Calculations on Ni$_{3}$Sb [Pm$\bar{3}$n, cubic] with HSE06 hybrid DFT yield a mean density of states in a window of roughly ±0.4 eV centred on E$_{F}$ of 0.581 states/eV per atom.

Calculations on a neutral Al vacancy (site 2 of 2) in GaAl6P7 [R3] (28-atom cell, from the pure elements) with r2SCAN meta-GGA yield a defect formation energy of 5.4 eV.

Calculations on the (001) surface of RuAsSe [P21/c] (11.3 Å film) with DFT (PBEsol) yield a surface energy σ of 1.1 J/m².

Calculations on AgAlS$_{2}$ [P3m1, trigonal] with r2SCAN meta-GGA yield an optical absorption threshold at 10 per micron of 3.148 eV, an optical reflectivity at a wavelength of 589 nm of 23.52 %, a refractive index at 589 nm of 2.883, an extinction coefficient at 589 nm of 0.000, a refractive index at 193 nm of 2.694 and an extinction coefficient at 193 nm of 1.815. Measurements on AgAlS2 (chalcopyrite, I-42d) find a refractive index of 2.3.

With PBEsol+D3(BJ), we obtain for a neutral N vacancy (V$_{N}$) (next to 1 B) in AlBN$_{2}$ [P3m1, trigonal] (36-atom cell, from the pure elements) (remark: doubtful: it includes the strain energy of another functional's geometry) a defect formation energy of 4.7 eV.

With DFT (PBEsol), we obtain for the (10-10) surface of Ti2RuAl3 [P63/mmc] (8.8 Å film) a mean density of states in a window of roughly ±0.2 eV centred on E$_{F}$ of 1.106 states/eV per atom.

Calculations on Se substituting for S (Se$_{S}$) in Nb$_{3}$S [C2, monoclinic] (1 in 8) with r2SCAN meta-GGA yield a lattice parameter along the a axis of 11.49 Å, a b-axis lattice constant of 10.34 Å, a c of 4.892 Å, an average bond length at the dopant site (8 nearest neighbors) of 2.626 Å and a ΔV$_{atom}$/V$_{atom}$ of 0.870 %.

With HSEsol, we obtain for a CsRbTlSb(010) slab [Imm2, orthorhombic] (9.3 Å film) an E$_{vac}$ − E$_{VBM}$ of 2.3 eV.

With DFT-LDA, we obtain for Ti$_{2}$In$_{3}$ [P4/m, tetragonal] a mean density of states in a window of roughly ±0.2 eV centred on E$_{F}$ of 0.667 states/eV per atom.

Calculations on a Heusler TiNi$_{2}$Ga(110) slab (4.1 Å film) with r2SCAN meta-GGA yield an electron work function of 4.3 eV.

With vdW-DF-cx, we obtain for Ti2Ru6C [Fm-3m] (remark: doubtful: it includes the strain energy of another functional's geometry) a ΔE$_{f}$ of -0.3 eV per atom.

With DFT (PBEsol), we obtain for a neutral Ge interstitial in CoNiGe4 [Fmmm] (24-atom cell) a mean density of states in a window of roughly ±0.4 eV centred on E$_{F}$ of 0.435 states/eV per atom.